First-principles data

When a surface Ta atom (bonded to 5 N, and to Cl of the adsorbate; 0.5 Å below the adsorbate-free surface's top heavy atom) beside reacted SiMe3Cl (split into C3H9Si (on Ta) and Cl (on Ta)) on bare cubic TaN(100), distorted (coverage 0.65 per nm²) is calculated with r²SCAN ΔSCF on r²SCAN+rVV10 geometries (remark: its lab check passed, but had no case like this; the thin slab distorts; the surface is metastable, as it has a lower form; the slab is probably too thin, so it may be 0.4 eV off; its calibration, in a metal, may not carry over; other products may be lower), the Ta 4f7/2 core-level binding energy (CLBE, Fermi-level reference, aligned to one measured peak) is 24.05 eV.